Computed values

Compound & Symmetry & Case & Method & Remark & Result \\
\hline
orthorhombic HfRhAs & #62 & - & mBEEF & - & electronic density of states near the Fermi level (within about 0.4 eV) 0.236 states/eV per atom \\
monoclinic Cu$_{2}$HfSe$_{3}$ & #11 & sheet, layer number N = 1 & HSE06+D3(BJ) & - & CBM depth below vacuum 4.19 eV \\
rhombohedral Nb$_{2}$VWC$_{3}$ & #160 & - & DFT-r2SCAN & - & lattice constant a 3.089 Å; cell length c 29.52 Å \\
tetragonal NiZnAs & #129 & neutral native nickel interstitial (Ni$_{\mathrm{i}}$), 24-atom simulation cell & DFT-HSE06 & - & electronic density of states near the Fermi level (within about 0.4 eV) 0.302 states/eV per atom \\
monoclinic Sc$_{5}$Te$_{8}$ & #12 & phosphorus at the tellurium position (P$_{\mathrm{Te}}$) (site 2 of 3), on 1 of 16 sublattice sites & DFT-PBEsol & - & substitutional energy 1.58 eV \\
trigonal Zr$_{3}$SSe$_{3}$Te$_{2}$ & #156 & niobium at the zirconium position (Nb$_{\mathrm{Zr}}$) (site 3 of 3), on 1 of 12 sublattice sites & r²SCAN+D3(BJ) & - & electronic density of states near the Fermi level (within about 0.4 eV) 0.296 states/eV per atom \\
orthorhombic Hf$_{5}$In$_{3}$ & #65 & neutral indium vacancy (V$_{\mathrm{In}}$) (next to 8 Hf and 4 In), supercell of 32 atoms, under indium-rich conditions & DFT-HSE06 & doubtful: it includes the strain energy of another functional's geometry & defect formation energy 2.19 eV \\
tetragonal Ti$_{4}$VGa$_{3}$ & #139 & cadmium at the gallium position (Cd$_{\mathrm{Ga}}$) (8-fold site), on 1 of 12 sublattice sites & DFT-HSE06 & doubtful: it includes the strain energy of another functional's geometry & substitutional energy 1.94 eV \\
CuAg2Ni3O6 & C2/m & - & DFT-r2SCAN & - & magnetization M 0.25 μB per atom \\
χ-WCo$_{3}$ & - & - & WC & - & electronic density of states near the Fermi level (within about 0.4 eV) 0.898 states/eV per atom; near-E$_{F}$ spin polarization -2.76 %; maximum atom-resolved spin moment 0.239 μ_B \\
SrMgPd2 & R-3m & - & N12 & - & cell volume per atom 22.5 A^3/atom \\
tetragonal MoRu$_{5}$Al$_{4}$ & #123 & - & DFT-r2SCAN & - & lattice constant a 2.989 Å; cell length c 15.18 Å \\
tetragonal potassium manganese chloride & #140 & bromine at the chlorine position (Br$_{\mathrm{Cl}}$) (2-fold site), on 1 of 24 sublattice sites & r²SCAN+rVV10 & - & total magnetization of the cell 0.000 μ_B; maximum atom-resolved spin moment 4.489 μ_B \\
trigonal La$_{2}$Fe$_{3}$(10$\bar{1}$0) & #164 & 7.0-Å-thick slab & PET-OMat-S (machine-learned potential) & - & specific surface energy 1.12 J m-2 \\
orthorhombic BaSr$_{2}$RuO$_{5}$ & #44 & - & DFT-r2SCAN & - & electronic density of states near the Fermi level (within about 0.4 eV) 0.310 states/eV per atom; near-E$_{F}$ spin polarization -34.82 %; maximum atom-resolved spin moment 0.529 μ_B \\
monoclinic MgCd$_{2}$S$_{2}$Te & #8 & - & DFT-HSE06 & - & calculated band-gap energy 1.99 eV \\